Simulation summary

We ran HSE06 on SrZrGeO₅ (C2/c) and found that its computed smallest direct gap is 5.52 eV. We ran HSE06 on the mercury beryllium selenide Hg₄BeSe₅ (I4̄) and found that its computed smallest direct gap is 0.62 eV. When Y₂Se₂S (Immm) is calculated with r²SCAN+rVV10, the magnetic moment is 0.00 μ_B/atom. We ran r2SCAN on a (101)-oriented surface of yttrium gallium oxide Y₄Ga₂O (I4/mmm) and found that its surface formation energy is 1.11 J m-2. We ran r²SCAN+rVV10 on K2ZnCl2F2 (I4/mmm) and found that its density is 3.14 g/cc, its decomposition energy (negative if stable) is 6 meV atom⁻¹ and its atomisation energy per atom is 3.59 eV per atom. When HfVTc (Imma) is calculated with r2SCAN, the heat of formation is -0.41 eV per atom. We ran r2SCAN on a (110)-oriented surface of magnesium gallium aluminum oxide MgGaAlO₄ (P4₁22) (remark: may be polar) and found that its surface formation energy is 2.29 J m-2. When the barium yttrium copper sulfide BaYCuS₃ (Cmcm) is calculated with HSE06, the computed smallest direct gap is 2.40 eV, the computed Eg (with SOC) is 2.14 eV, the density is 4.61 g/cc and the decomposition energy (negative if stable) is -58 meV atom⁻¹. We ran r2SCAN on the hafnium aluminum carbide Hf₂Al₄C₅ (R3̄m) and found that its heat of formation is -0.54 eV per atom. We ran r2SCAN on the titanium tin oxide Ti₂SnO₆ (P3̄1m) and found that its position of the hole polaron level relative to the valence band edge is 1.51 eV, its STH binding energy is 0.49 eV and its O-centered hole polaron level depth is 1.51 eV. We ran HSE06, as a correction to r²SCAN+rVV10 on a (011̄2)-oriented surface of lanthanum cobalt gallium oxide La₂CoGaO₆ (R3̄) (against: InP) (remark: a learned potential puts a cut that couldn't be used 0.40 J/m² lower) and found that its ionisation energy calculated with HSE06 is 5.07 eV and its EA (HSE06) is 1.37 eV. When the rubidium niobium oxide RbNb₃O₈ (P2₁/m) is calculated with DD-r²SCANH with spin-orbit coupling, the DD-r2SCANH minimum direct gap minus fundamental gap is 0.09 eV.